crystal  theory  remark  single-path rate of adatom descent at the step via the hopping mechanism at 25 °C [s⁻¹]  single-path rate of adatom descent at the step via the hopping mechanism at 100 °C [s⁻¹]  single-path rate of adatom descent at the step via the hopping mechanism at 250 °C [s⁻¹]  single-path rate of adatom descent at the step via the hopping mechanism at 400 °C [s⁻¹]
single palladium adatom at an A-type step, with its square microfacet, on Al(111)  transition-state theory on PBEsol with r²SCAN+rVV10's prefactor  the same calculation in r2SCAN+rVV10 missed its lab check on barriers; the adatom is metastable, as it's lower once it enters or rearranges the surface  0.0060  5.3  12000  890000
individual Mo adatom at the Ir(111) B-step with triangular microfacets  transition-state theory on PBEsol with r²SCAN+rVV10's prefactor  the same calculation in r2SCAN+rVV10 missed its lab check on barriers; the adatom is metastable, as it's lower once it enters or rearranges the surface  23  4200  1.5e+06  4e+07
single ruthenium adatom at an A-type step, with its square microfacet, on Os(0001)  transition-state theory on RPBE with r²SCAN+rVV10's prefactor  the same calculation in r2SCAN+rVV10 missed its lab check on barriers  0.051  32  51000  3e+06